| Crystal | System | Theory | Remark | Result |
|---|---|---|---|---|
| amorphous SiO2 with 4.1 OH per nm² | reaction O-H* + Ru(tmm)(CO)3 → O-Ru(CO)3(tmm·H)* (Ru(tmm)(CO)3 = tricarbonyl(trimethylenemethane)ruthenium) at a full inhibitor layer of pivalic acid (bound by tBuCOOH + OH* → C5H9O2* + H2O; 2.8 per nm²), less one molecule per cell,, 1.45 nm² cell, gas at 10 Pa | transition-state theory on ωB97M-V//r2SCAN+rVV10 | not checked against measurements; an unconfirmed saddle; one patch of a glass that a learned potential made; the slab has a lower form; with estimated vibrations | activation energy of the reaction from the adsorbed state, from the local Arrhenius slope at 250 °C 1.50 eV; log10(k/s⁻¹) from the adsorbed state at 250 °C -1.6; lg(k_rev/s⁻¹), T = 250 °C -0.1; log10 of the forward rate per site in s⁻¹ at 250 °C, ignoring the reverse reaction -8.8 |
| Si0.5Ge0.5(100)-(2×1) surface, each dimer atom capped by one F | etch step F2(g) → F (on a further Si) + F (on its neighbour Si and a further Ge), with the surface's Si-Ge parted (the first reaction of F2 near the Si-Ge dimer bond of (*Ge)(*GeF)(*Si)SiF), starting geometry around one Si atom: bonds of 1.59 Å (Si-F), 2.36 Å (Si-Si), 2.39 and 2.47 Å (Si-Ge), in a cell of 1.22 nm² | transition-state theory on rev-vdW-DF2//r2SCAN+rVV10 | r2SCAN+rVV10 missed its lab check on barriers; another bond may react more easily; one random arrangement of the alloy | log10 of the gas-surface reaction rate per open site in s⁻¹ at 1 Torr and 25 °C, gas phase as the initial state 4.3; log10 of the gas-surface reaction rate per open site in s⁻¹ at 1 Torr and 250 °C, gas phase as the initial state 3.7; log10 of the gas-surface reaction rate per open site in s⁻¹ at 1 Torr and 600 °C, gas phase as the initial state 3.5 |
| the reaction NHNH* → NHN* + H* on Ru(10-11) | - | optB88-vdW//rev-vdW-DF2 | not checked against measurements | reaction energy E_rxn, non-interacting separate adsorbates -0.07 eV |
| O interstitial in amorphous In-Ga-Zn-O (In:Ga:Zn = 1:1:2) | site whose q = 0 optimized structure is a peroxide, cation distances 1.96 Å (Zn) and 2.16 Å (In) for one O, 2.00 and 2.25 Å (both Zn) for the other | DD-PBE0 | a learned potential made the glass; not checked against measurements, and a related check on crystals missed; a single hole may be bound too weakly; one site in one model | (0/1−) acceptor level below the conduction band 0.75 eV; (1−/2−) double acceptor level below the conduction band 1.77 eV; (0/1−) acceptor level above the valence band 2.79 eV; (1−/2−) double acceptor level above the valence band 1.77 eV |
| F/Cu(111) penetration TS | F at 2.0 at./nm², between its strongest binding sites 0 to 2.15 Å and 2.15 to 4.3 Å under the surface | rev-vdW-DF2 | the saddle leads to a state with a displaced host atom | largest atomic displacement in the host lattice 3.58 angstrom; host deformation energy 2.90 eV |
| aqueous conversion of [Zr(NO3)(OH)3(H2O)2] (distorted octahedral, singlet, ligand bound by 1 O) to [Zr(NO3)(OH)3(H2O)3] (capped octahedral, singlet, ligand bound by 1 O) | balanced by liquid water; ligand, in any protonation state: nitrate | LC-ωPBE-D3(BJ)/SMD//B3LYP-D4 with no outer waters | not checked against measurements | ΔG° at 25 °C 29.8 kJ mol⁻¹ |
| amorphous In-Ga-Zn oxide (In:Ga:Zn = 3:2:1) | Ga atom (neighbours O at 1.77, 1.85, 1.87 and 1.89 Å; nearest metal Zn at 2.78 Å; 3.78 Å from the defect) at interstitial H (charge +1; as a hydroxyl; nearest metals In at 2.4 Å, In at 2.6 Å, Ga at 2.6 Å, Ga at 2.6 Å and Zn at 2.7 Å) | r2SCAN ΔSCF | not checked against measurements; a learned potential made the glass; without the cell's charged background, about 0.2 eV higher per unit of positive charge | ΔEB(Ga 2p) with respect to the pristine-film Ga average 0.34 eV |
| wurtzite polymorph of AlN with As substituting for 8.33 of every 100 anions | fully relaxed Al48N44As4 supercell | DFT-HSE06 | the same calculation in r2SCAN+rVV10 missed its lab check | ε∞,⊥ 4.60; out-of-plane optical dielectric constant (parallel to c) 4.92 |